{"compound": "Zr3Ir", "space_group": "I-42m, No. 121", "system": "(411)-oriented surface", "method": "r2SCAN", "surface energy γ [J m-2]": 1.86}
{"compound": "ilmenite-type CuVO3", "space_group": "R-3, No. 148", "method": "AMSET without the carriers' screening of phonons (r2SCAN's bands fitted to HSE06's, with spin-orbit coupling)", "ratio of POP to total scattering rate for holes in the pristine crystal at T = 300 K [%]": 72, "best-to-worst-axis S²σ ratio at 300 K from AMSET, at the hole concentration that maximises the best-axis S²σ": 1.3, "maximum p-type power factor along the best axis at 300 K from AMSET [μW/(cm K²)]": 11.2, "hole conductivity σ_p from AMSET (10¹⁹ holes/cm³, 300 K) [S/cm]": 4, "μ_p from AMSET at 300 K and 10¹⁹ holes/cm³ [cm²/Vs]": 3}
{"compound": "Al2Si2O7", "space_group": "C2/m, No. 12", "method": "r2SCAN", "magnetic moment [Bohr magnetons per atom]": 0.00}
{"compound": "Ni2FeSbO6", "space_group": "R3, No. 146", "method": "r2SCAN+U, with HSE06's ε∞", "static dielectric constant": 11.5}
{"compound": "Rb2MgGeTe4", "space_group": "I-42m, No. 121", "method": "r2SCAN+rVV10", "lattice contribution to the thermal conductivity at 300 K, maximized over direction (Boltzmann equation, r2SCAN functional) [W/mK]": 1.70}
{"compound": "Li2ZnSiO4", "space_group": "Pmn21", "method": "r2SCAN+U", "remark": "without LO-TO splitting", "top zone-centre optical mode [cm^-1]": 926}
{"compound": "V3Sb", "space_group": "Pm-3m, No. 221", "method": "r2SCAN", "RMS Fermi velocity v_F,rms [10⁵ m/s]": 3.30, "a-axis plasma frequency [eV]": 2.59, "plasma frequency ω_p along b [eV]": 2.59, "plasma energy along the c direction [eV]": 2.59}
{"compound": "ZrCuSiAs-type LaMnAsO", "system": "(001)-oriented surface", "method": "r2SCAN", "remark": "may be polar", "surface energy γ [J m-2]": 1.48}